Simulation summary

Within RPBE ΔSCF on r²SCAN+rVV10 geometries, a surface Ta atom (bonded to 10 Ta, and to B and Cl of the adsorbate; 0.1 Å above the adsorbate-free surface's top heavy atom; one of 2 alike) beside the adsorbed product of the step BCl3 → BCl2* + Cl* on adsorbate-free Ta(110) (surface concentration Γ = 0.81 nm⁻²) (remark: its lab check passed, but had no case like this; the product may have lower forms) is found to have a Ta 4f7/2 core-level binding energy relative to EF (calibrated against one experimental peak) of 22.10 eV and a binding energy offset of the tantalum 4f7/2 photoemission peak from the substrate's own peak of 0.53 eV. Within RPBE ΔSCF on r²SCAN+rVV10 geometries, a surface Ta atom (bonded to 5 N, and to Cl of the adsorbate; 0.6 Å below the adsorbate-free surface's top heavy atom; one of 2 alike) beside intact adsorbed SiH2Cl2 on bare, distorted (100) surface of cubic TaN (surface concentration Γ = 0.65 nm⁻²) (remark: its lab check passed, but had no case like this; the thin slab distorts; the surface is metastable, as it has a lower form; the slab is probably too thin, so it may be 0.4 eV off; its calibration, in a metal, may not carry over; at best metastable, as a reacted form is lower) is found to have a Ta 4f7/2 core-level binding energy relative to EF (calibrated against one experimental peak) of 23.77 eV.